The O atom (of those within 4 Å) whose 1s level changes most at an O vacancy holding one H (charge -1; with two electrons trapped on metals) in amorphous ternary oxide containing indium and gallium in a mole ratio of 2 to 1 was studied in DFT-r2SCAN (remark: such values missed their lab check; a learned potential made the glass; most sites may ionize in a larger cell; some sites aren't minima in HSE06; some sites include a lasting rearrangement of the glass; most sites are probably less stable than at charge +1), where its absolute value of C_Q(¹⁷O), averaged over 23 sites equals 3.94 MHz, its smallest absolute ¹⁷O NQCC (C_Q) of 23 oxygen sites equals 1.75 MHz, its maximum absolute nuclear quadrupole coupling constant C_Q of oxygen-17 among 23 sites equals 5.39 MHz, its 1σ width of the distribution of oxygen-17 quadrupolar coupling (C_Q) magnitudes over 23 sites equals 1.27 MHz, its mean absolute ¹⁷O NQCC (C_Q) for the 7 sites with a first coordination shell of 2 In and 1 Ga equals 4.47 MHz and its mean absolute ¹⁷O NQCC (C_Q) for the 3 sites with a first coordination shell of 2 In and 2 Ga equals 3.74 MHz. Vacancy-mediated migration of Rh in molybdenum phosphide (MoP) (P-6m2) (on P's site, paired with a vacancy of P, rich limits set by the pure elements or spontaneous vacancies, ignoring other compounds) was studied in RPBE on r²SCAN geometries (remark: the same calculation in r2SCAN missed its lab check; an upper bound; diffusion in real samples may be far faster), where its Ea for diffusion, equilibrium cv, Mo-rich equals 2.97 eV and its Ea for diffusion, equilibrium cv, P-rich equals 4.23 eV. InGaZnO4 (R3m) with [Zr_Zn] = 4.9×10²⁰ cm⁻³ (4% of all Zn sites) (crystal with Ga and Zn in separate layers, periodic array of neutral dopants, at the undoped r2SCAN lattice, no spin-orbit coupling) was studied in TASK on r²SCAN geometries (remark: not checked against measurements), where its Fermi level position above the CBM equals 1.039 eV. Within r²SCAN on HSE06 geometries, the (H_i–Mg_Ti) defect complex in rutile titanium dioxide (charge 0, spin 1/2, about C1 symmetry, nucleus: H with 1 O at 0.98 Å and 1 Ti at 2.37 Å, part of the defect, 3.3 Å from the atom with the most spin) (remark: this charge is never the stable one) is found to have a ¹H isotropic hyperfine coupling constant of 0.17 MHz, a ¹H dipolar hyperfine coupling T (A∥ = a_iso + 2T) of 1.71 MHz and a spin density integrated over the atom's Voronoi cell of 0.000 electrons. antipolar orthorhombic (Pbca) Hf0.25Zr0.75O2 with Mg on 6.25% of the cation sites and compensating vacancies on 3.12% of the O sites (stress-free, one quasi-random Zr23Hf7Mg2O62 cell) was studied in r²SCAN+rVV10 (remark: not checked against measurements), where its shortest pseudocubic lattice parameter equals 5.027 angstrom, its pseudocubic lattice parameter bpc, with apc ≤ bpc ≤ cpc equals 5.100 angstrom and its long-axis lattice parameter of the pseudocubic cell equals 5.210 angstrom. the reaction CO* → C* + O* on Al/Cu-terminated η2-CuAl(001) (axes b < c < a) was studied in harmonic transition-state theory on rev-vdW-DF2 (remark: this method missed its lab check on barriers; the surface itself rearranges), where its log10 of the rate constant of the forward reaction in s⁻¹ at 200 °C equals 2.1, its log10 of the rate constant of the forward reaction in s⁻¹ at 300 °C equals 3.7, its log10 of the rate constant of the forward reaction in s⁻¹ at 400 °C equals 4.8, its 300 °C reverse rate constant per site at unit coverages, log10(k/s⁻¹) equals -2.7 and its log10 of the reaction probability per incident gas molecule at 300 °C equals -5.2. Within DFT-HSE06, the point defect Ge_P in GaAl3P4 (P-43m) (an ordered alloy) (remark: not checked against measurements) is found to have an upper limit of the stable charge-state range of 1 e and a minimum stable charge q_min of -1 e. Within DFT-r2SCAN, an In atom (neighbours O at 2.07, 2.12, 2.17 and 2.22 Å; H at 1.94 Å; nearest metal In at 3.25 Å; 1.94 Å from the defect) at an O vacancy holding one H (charge 0; as H on metal; the missing O was bonded to 2 In, 1 Ga and 1 Zn; nearest metals Zn at 1.9 Å, Ga at 2.0 Å, In at 2.5 Å, In at 3.0 Å and In at 3.6 Å) in amorphous indium gallium zinc oxide with an atomic ratio of In:Ga:Zn = 3:2:1 (remark: a learned potential made the glass; it may ionize in a larger cell; this form is never the stable one in HSE06) is found to have a local s spin magnetization inside the PAW sphere of 0.016 electrons, a spin-up minus spin-down p occupancy of the atom's PAW sphere of 0.015 electrons and a spin-up minus spin-down d occupation in the atom's PAW sphere of 0.004 electrons. Within DD-r²SCAN, the point defect Al_Ti in tetragonal strontium titanate (I4/mcm) (net spin 1 μB at charge 0 and 0 μB at charge -1) (remark: one charge is never the lowest (negative U); depends on the cell's size; may include a distortion of the host itself; from an extrapolated curve; such barriers missed their lab check, and real ones can be far lower) is found to have a Marcus barrier for electron capture in charge state 0 of 0.95 eV, a classical barrier for hole capture at charge state -1 (configuration-coordinate diagram) of 0.06 eV and a Marcus activation energy for hole capture by the defect in charge state -1 of 0.07 eV. Within RPBE on r²SCAN+rVV10 geometries, isolated Ga atom on defective free-standing ML 1H-MoTe2 (one V_Te, upper Te sublayer) (remark: the same calculation in r2SCAN+rVV10 missed its lab check) is found to have a binding energy at the most stable site, relative to the free atom (positive = bound) of 2.47 eV, an ETS (through-sheet penetration, free atom = 0) of 0.81 eV, an energy at the most stable site relative to an adatom on the pristine sheet of -1.71 eV and an energy at the top of the pass-through path measured from the adatom state on the pristine monolayer of 1.57 eV. Within DFT-r2SCAN, an O atom (neighbours Ga at 1.82 Å (which has 4 O), In at 2.07 Å (5 O), In at 2.09 Å (6 O)) in amorphous ternary oxide containing indium and gallium in a mole ratio of 1 to 1 (defect-free, quenched sample 7) (remark: not checked against measurements; a learned potential made the glass) is found to have an initial-state chemical shift of the O 1s binding energy from its mean in the defect-free film of -0.03 eV. [Ir(C2H4NO2)(H2O)4]2+ (solvent: water) (octahedral, singlet, ligand bound by 1 amine N and 1 carboxyl O; ligand, in any protonation state: glycinate) was studied in ωB97M-V/SMD//B3LYP-D4 with 12 explicit outer waters, where its net IAO charge on the outer-sphere waters equals 0.64 e. a freestanding (001)-oriented antipolar Pbca Hf0.5Zr0.5O2 thin film with a thickness of 6 cation layers (indexed on a 10.0 × 5.2 × 5.1 Å cell, Hf and Zr in alternate planes, at +3% biaxial strain, bare) was studied in one-shot HSE06 on r²SCAN+rVV10 orbitals and geometries (remark: not checked against measurements; it may have no barrier to the lower form; only metastable; the k-mesh can miss a band edge), where its ionisation potential referenced to the higher of the two faces' vacuum levels equals 8.86 eV, its ionization energy of the surface with the lower vacuum level equals 8.70 eV, its EA (higher-vacuum-level surface) equals 3.62 eV and its EEA on the low-vacuum-level side of the slab equals 3.46 eV. Within transition-state theory on r²SCAN+rVV10, a single Ni adatom at an A step (with a square microfacet) of Os(0001) (remark: this method missed its lab check on barriers) is found to have an interlayer mass-transport rate per path, hopping mechanism, downward, at 25 °C of 2000 s⁻¹, an interlayer mass-transport rate per path, hopping mechanism, downward, at 100 °C of 150000 s⁻¹, an interlayer mass-transport rate per path, hopping mechanism, downward, at 250 °C of 2e+07 s⁻¹ and an interlayer mass-transport rate per path, hopping mechanism, downward, at 400 °C of 3e+08 s⁻¹. O vacancy with added N near the amorphous HfO2/amorphous SiO2 interface (2.7 Å into the amorphous HfO2 from interface 1) was studied in DFT-HSE06 (remark: one site in one model; the defect moves or rebonds away from this site; this method missed its lab check), where its isotropic 14N hyperfine splitting constant of the atom bearing the most spin density, in the +4 charge state equals 47.0 MHz. Within DFT-r2SCAN, diffusion of the interstitial O along the coincidence interface of tetragonal MoSi2(110) with N-terminated wurtzite AlN(000-1) (matched at 4:9 surface cells, rotated by 0.1°, AlN strained by -2.8% and -3.1%) (remark: this method missed its lab check; an idealized interface) is found to have an E_seg relative to the same defect in bulk MoSi2 (negative = bound) of -4.56 eV.